Simulation summary

When tetragonal ScZrRhZn in P4mm, No. 99 is calculated with DFT-r2SCAN, the PDOS(EF) of scandium 3d orbitals per eV per atom of Sc is 0.50, the PDOS(EF) of zirconium 4d orbitals per eV per atom of Zr is 0.95, the PDOS(EF) of rhodium 4d orbitals per eV per atom of Rh is 0.61 and the PDOS(EF) of zinc 3d orbitals per eV per atom of Zn is 0.016.